monoclinic HfO2 (P21/c), Zr_Hf-Si_Hf pair, charge -1, spin 1/2, about C1 symmetry, nucleus: O with 1 Si at 1.67 Å and 2 Hf at 2.11 to 2.19 Å, 1.67 Å from the atom with the most spin | r2SCAN on HSE06 geometries (remark: in a test radical the isotropic part was over 25% off the all-electron value) | ¹⁷O A_iso -64.9 MHz | uniaxial hyperfine constant b of the oxygen-17 nucleus (A∥ = a + 2b) -8.49 MHz
HfZrO4 (Pc), V_O-Sr_Hf pair, polar orthorhombic phase, Hf and Zr in alternate (001) planes, charge -1, spin 1/2, on the O site with 2 Hf and 1 Zr at a mean 2.11 Å, about C1 symmetry, nucleus: O with 2 Hf at 2.04 to 2.26 Å and 2 Zr at 2.15 to 2.27 Å, 5.48 Å from the atom with the most spin | DD-PBE0 on HSE06 geometries | ¹⁷O A_iso -9.22 MHz | uniaxial hyperfine constant b of the oxygen-17 nucleus (A∥ = a + 2b) -1.43 MHz | CQ(¹⁷O) -1.00 MHz | ∫(ρ↑ − ρ↓) dV over the atom's Voronoi cell 0.009 electrons
α-Al2O3 (R-3c), Ca on Al's site next to a vacancy of Al, charge -3, spin 1/2, about C1 symmetry, nucleus: O with 2 Al at 1.79 to 1.83 Å and 1 Ca at 2.07 Å, with the most spin | DD-PBE0 on HSE06 geometries | ¹⁷O A_iso -85.8 MHz | uniaxial hyperfine constant b of the oxygen-17 nucleus (A∥ = a + 2b) -112 MHz | CQ(¹⁷O) -13.2 MHz | ∫(ρ↑ − ρ↓) dV over the atom's Voronoi cell 0.708 electrons
monoclinic ZrO2, vanadium substituting for Zr, charge -1, spin 1, about C1 symmetry, nucleus: O with 1 V at 2.13 Å and 3 Zr at 2.13 to 2.24 Å, 2.13 Å from the atom with the most spin | HSE06 hybrid DFT | ¹⁷O A_iso 1.91 MHz | uniaxial hyperfine constant b of the oxygen-17 nucleus (A∥ = a + 2b) -1.26 MHz | CQ(¹⁷O) -0.97 MHz | quadrupole asymmetry parameter 0.46 | ∫(ρ↑ − ρ↓) dV over the atom's Voronoi cell 0.011 electrons | Ns↑ − Ns↓ in the atom's PAW sphere -0.001 electrons